## Ir3MoHf4 [#69]
r2SCAN meta-GGA results
volume: 17.3 Å³/atom

## TiTaNi2Al4 [Pmm2]
HSE06 hybrid DFT results
volume: 14.3 Å³/atom

## Ni5PdPtCo [#123]
DFT (PBEsol) results
volume: 11.6 Å³/atom

## LuY3S3O4 [#38]
r2SCAN meta-GGA results
volume: 16.7 Å³/atom

## Sr2Ba2SiGe [#115]
HSE06 hybrid DFT results
volume: 40.5 Å³/atom

## Ag3Cd2HgP3S12 [C2]
HSE06 hybrid DFT results
volume: 24.8 Å³/atom

## Rh3Lu3Li2NaSb3 [#44]
SevenNet-0 (machine-learned potential) results
volume: 18.4 Å³/atom

## Cr2CoTe4 [#12]
MACE-MPA-0 (machine-learned potential) results
volume: 22.6 Å³/atom

## Ca2Cs2H2ClF3 [#69]
r2SCAN meta-GGA results
volume: 21.1 Å³/atom

## Mo2W2NbTa2 [#38]
r2SCAN meta-GGA results
volume: 16.6 Å³/atom

## Zn6NiIrBa2 [#166]
DFT (PBEsol) results
volume: 20.8 Å³/atom

## Zr2SSeTe2 [#6]
r²SCAN+D3(BJ) results
volume: 27.6 Å³/atom

## Mo3CsS3 [#176]
r²SCAN+rVV10 results
volume: 23.4 Å³/atom

## MoVF6 [#123]
DFT (PBEsol) results
remark: doubtful: two programs disagree under PBEsol
volume: 15.6 Å³/atom

## BaPb2SrO4 [Cmmm]
r2SCAN meta-GGA results
volume: 18.4 Å³/atom

## LaBaSi2 [#63]
HSE06 hybrid DFT results
volume: 29.0 Å³/atom